1. MoVS2Te2 (P3m1): PBE+D3(BJ) formation energy -0.63 eV per atom
2. CsSnIClBr (Pmmm), 3 + 3 superlattice: PET-OMat-S (machine-learned potential) formation energy -1.34 eV per atom
3. Cs2WBr3Cl3 (R-3m), 2 + 2 superlattice: r²SCAN (remark: doubtful) density of states within about 0.4 eV of the Fermi level 0.803 states/eV per atom
4. ZrSeTe, two-dimensional crystal, two layers, parallel, Te over a hollow: r²SCAN (remark: doubtful: the smearing may have much effect on the result) computed band gap 0.38 eV
5. CoNiGeSi (Pm), 1 + 1 superlattice: GGA-PBE density of states within about 0.4 eV of the Fermi level 0.427 states/eV per atom
6. TaWSe2S2 (P3m1), 4 + 4 superlattice: rev-vdW-DF2 (remark: doubtful) density of states within about 0.4 eV of the Fermi level 0.371 states/eV per atom
7. AgAuPdSn (Pmn2_1): GGA-PBE density of states within about 0.4 eV of the Fermi level 0.374 states/eV per atom
8. Co2Pt3PdNi2 (Pmm2): GGA-PBE density 14.34 g/cm³, mean distance to the nearest neighbour 2.606 Å, lattice constant a 3.745 Å, lattice constant b 3.820 Å, lattice constant c 7.503 Å, mean distance from Co to its 12 nearest neighbours 2.668 Å
9. InGaSe2, sheet, two layers, turned 180°, Se over Se: PBE+D3(BJ) binding energy of the two layers 0.198 J/m²
10. BiSbSe3, two-dimensional crystal, two layers, parallel, Se over Sb: DFT-LDA computed band gap 0.40 eV
11. Zn2AsBr, two-dimensional crystal, two layers, turned 180°, Br over Br: PBE+D3(BJ) (remark: doubtful) work function 4.19 eV
12. ordered Ga0.5Al0.5Sb0.5As0.5 (Pc), 2 + 2 superlattice: LAK (remark: doubtful: it includes the strain energy of another functional's geometry) formation energy -0.37 eV per atom
13. ordered Cd0.25Mg0.25Zn0.5Se0.5S0.5 (P3m1), 4 + 4 superlattice: PBE+D3(BJ) (remark: doubtful: it includes the strain energy of another functional's geometry) formation energy -0.85 eV per atom
14. SbAsSSeI2 (Pm), 1 + 1 superlattice: PET-MAD-S 1.6+D3(BJ) (machine-learned potential) formation energy -0.41 eV per atom
15. PdPtGeSi (P21), 2 + 2 superlattice: MACE-MPA-0 (machine-learned potential) volume 15.8 Å³ per atom
16. CoNiCu (P3m1): WC net magnetic moment 0.74 μB per atom
17. Ni4GaGeAl2 (P4/mmm), 2 + 2 superlattice: GGA-PBE formation energy -0.45 eV per atom
18. LiScSeS (P-6m2), 1 + 1 superlattice: GGA-PBEsol hole mass (harmonic mean over directions) 0.640 m_e
19. platinum(IV) selenide (PtSe2), two-dimensional crystal, two layers, parallel, Se over a deeper Se: SevenNet-0+D3(BJ) (machine-learned potential) binding energy of the two layers 0.663 J/m²
20. CuAu-ordered Ga0.5In0.5Sb: SevenNet-0 (machine-learned potential) formation energy -0.12 eV per atom
21. Mg2ZnAs2 (P-4m2): GGA-PBE density 4.355 g/cm³, mean distance to the nearest neighbour 2.611 Å, lattice constant a 3.923 Å, lattice constant c 6.539 Å, mean distance from Zn to its 4 nearest neighbours 2.550 Å
22. LaScTa2O8 (Cm): SevenNet-l3i5 (machine-learned potential) formation energy -3.15 eV per atom
23. Li2NbBiO6 (R32), 2 + 2 superlattice: r2SCAN+rVV10 computed band gap 1.57 eV
24. SnSSe, two-dimensional crystal, two layers, turned 180°, Se over Sn: HSEsol computed band gap 1.33 eV
25. SnZnSe2, sheet: DFT-LDA computed smallest direct gap 1.272 eV
26. WAlN2 (P3m1): SevenNet-l3i5 (machine-learned potential) formation energy -0.58 eV per atom
27. SbGaSe2S, two-dimensional crystal, two layers, parallel, Se over Se: PBE+D3 (remark: doubtful) ionization potential 5.33 eV
28. ordered AlSe0.5S0.5, two-dimensional crystal, two layers, parallel, Se over a hollow: PBE+D3(BJ) binding energy of the two layers 0.273 J/m²
29. ordered Ti0.5Zr0.5N (C2/m): r²SCAN density of states within about 0.4 eV of the Fermi level 0.395 states/eV per atom
30. Mg3In3SiGe (Pm), 1 + 1 superlattice: r2SCAN+D3(BJ) density of states within about 0.4 eV of the Fermi level 0.325 states/eV per atom
31. CoCu (P4/mmm), 3 + 3 superlattice: EAM (force field) volume 11.5 Å³ per atom
32. ordered YTa0.5Nb0.5O4 (P1), 1 + 1 superlattice: MACE-MPA-0 (machine-learned potential) formation energy -3.26 eV per atom